First-principles data

Calculations on a (100)-oriented surface of Cu2TlTe2 [#139] (thickness t = 5.9 Å) with DFT (PBE) yield a density of states within about 0.2 eV of the Fermi level of 0.424 states/eV per atom.
Calculations on a (110)-oriented surface of HfTiN2 [#123] (thickness t = 8.8 Å) with DFT (PBEsol) yield a surface energy of 1.61 J/m².
With MACE-MPA-0 (machine-learned potential), we obtain for a (110)-oriented surface of Fe4Ni [#87] (thickness t = 4.4 Å) a surface energy of 2.53 J/m².
Calculations on Ru3NiPt2Al6 [Cmmm] with MACE-MPA-0 (machine-learned potential) yield a shear modulus (Hill average) of 95.57 GPa, a Young's modulus (Hill average) of 247.9 GPa, a Poisson's ratio (Hill average) of 0.297, a longitudinal speed of sound in a polycrystal of 5.974 km/s, a transverse speed of sound in a polycrystal of 3.209 km/s and an elastic Debye temperature of 446.6 K.